According to DFT (LDA), the (101) ThCr2Si2-type BaRh2As2 surface (11.5 Å slab) has a work function Φ of 4.07 eV.
According to DFT (PBE), the (110) ordered Zr0.5Ti0.5Si2 surface in F222 (6.4 Å slab) has a work function Φ of 3.98 eV.